Computed values

According to r²SCAN on HSE06 geometries, a Sr dopant on an Al site (SrAl) in AlN (charge 0, spin 1/2, about Cs symmetry, nucleus: Al with 4 N at 1.86 to 1.93 Å, 1.93 Å from the atom with the most spin) has a ²⁷Al CQ of 8.58 MHz and a N↑ − N↓ in the atom's Voronoi cell of -0.001 electrons.